First-principles data

Crystal & Case & Theory & Remark & Zero-point correction to the co-adsorption energy of both molecules before reaction [eV] \\
\hline
β-Si3N4(0001) with 6.0 NH2 and 6.0 NH per nm² & etch step (*N)SiF3 + HCl(g) + H2O(g) → *NH + H2O(g) + SiClF3(g) (HCl breaking the last Si-N back bond, with H2O as the proton's relay; once the site has reacted with 2 HF; the site also has a dative bond), 1.50 nm² cell & r2SCAN+rVV10 & a proton is already shared or passed in the adsorbed state; the reference surface relaxed to a lower form & 0.28 \\